Simulation summary

Within transition-state theory on r2SCAN+rVV10, HfCl4 adsorbed on a full inhibitor layer of butylphosphonic acid (bound by BuPO3H2 + OH* → PC4H10O3* + H2O; 3.4 per nm²) on OH-terminated amorphous SiO2 (4.1 OH nm⁻²) (surface cell area 1.45 nm²) (remark: not checked against measurements; one patch of a glass that a learned potential made; the slab has a lower form; with estimated vibrations) is found to have an Arrhenius activation energy of molecular desorption at 250 °C of 1.95 eV, a base-10 logarithm of the Arrhenius A factor for non-dissociative desorption in s⁻¹ at 250 °C of 17.2, a lg(k_des/s⁻¹), molecular desorption, T = 150 °C of -6.1, a lg(k_des/s⁻¹), molecular desorption, T = 250 °C of -1.7 and a lg(k_des/s⁻¹), molecular desorption, T = 350 °C of 1.4. CO2 adsorbed on hydroxylated hexagonal La2O3(0001) with 10.0 OH per nm² (molecular adsorption, coverage 0.83 nm⁻²) was studied in r2SCAN+rVV10 (remark: one of several forms of this termination; the surface is metastable, as it has a lower form; a bond of the surface opens), where its Q_Bader(adsorbate), net equals -0.31 e and its VL shift upon adsorption equals 0.97 eV. Within r2SCAN with semicore states, a Zn atom (bonded to 5 O at 1.88 to 2.29 Å) in amorphous 1:3:2 indium-gallium-zinc oxide (quenched, defect-free, sample ID 2) (remark: such values missed their lab check; a learned potential made the glass) is found to have a C_Q (e²qQ/h) of ⁶⁷Zn of -26.4 MHz. An O atom (bonded to 1 Ga and 2 Zn; 3.16 Å from the defect) at interstitial H (charge -1; as H on metal; nearest metals Zn at 1.6 Å, Zn at 1.7 Å, Zn at 3.0 Å, Ga at 3.1 Å and Zn at 3.2 Å) in amorphous InGaZnO4 was studied in r²SCAN (remark: such values missed their lab check; a learned potential made the glass; usually not the lowest form at this charge), where its ¹⁷O quadrupolar coupling constant C_Q equals 3.79 MHz and its η_Q equals 0.60. Within r²SCAN, an In atom (bonded to 4 O and 1 H; to 5 O without the defect; 2.22 Å from the defect) at an O vacancy holding two H (charge 0; as two H on metals; the missing O was bonded to 4 In; nearest metals In at 2.1 Å, In at 2.2 Å, In at 2.2 Å, In at 2.3 Å and Zn at 3.5 Å) in a-In-Zn-O (cation ratio In:Zn = 1:1) (remark: not checked against measurements; a learned potential made the glass; with the core hole its sign may differ) is found to have an initial-state ΔBE(In 1s) vs. the In mean in the defect-free film of 0.13 eV and a defect-induced initial-state shift in the In 1s binding energy of the same atom of 0.33 eV. Within PBE0-D3(BJ), the gas-phase reaction Zr(NMe2)3(SMe) → Zr(NMe2)3 + SMe is found to have a Zr-S bond distance to the departing ligand in the reactant complex of 2.493 angstrom, a total Mayer-Wiberg bond order to the leaving ligand of 0.86, a relaxed force constant of the dissociating bond of 157 N/m, a sum of Bader atomic charges over the leaving ligand in the reactant of -0.64 e and a D_e (frozen fragment geometries) of 391 kJ/mol. Within r2SCAN ΔSCF on r2SCAN+rVV10 geometries, a surface Mo atom (bonded to 10 Mo, and to N of the adsorbate; 0.1 Å above the adsorbate-free surface's top heavy atom; one of 2 alike) beside intact adsorbed N2 on clean Mo(110) surface (adsorbate coverage of 0.89 per nm²) is found to have a Mo 3d5/2 BE (vs. E_F, one-point calibration to experiment) of 227.95 eV, a XPS chemical shift of Mo 3d5/2 from the substrate component of 0.05 eV, a Mo 3d5/2 CLS in the initial-state approximation, relative to the substrate peak of 0.19 eV and a final-state relaxation term in BE(Mo 3d5/2) − BE(substrate Mo 3d5/2) of -0.14 eV. MoO2Cl2 adsorbed on a full inhibitor layer of aniline (bound by aniline → C6H6N* + H*; 4.5 per nm²) on bare TiSi2 (C54) (001) (surface cell area 1.57 nm²) was studied in r2SCAN+rVV10 (remark: it binds more strongly between the inhibitors; the slab has a lower form), where its d_min(Mo_molecule–H_inhibitor) equals 3.20 angstrom, its height of the precursor Mo atom above the topmost heavy atom of the undisturbed layer equals 3.0 angstrom and its net QTAIM (Bader) charge of the adsorbed species equals -0.22 e.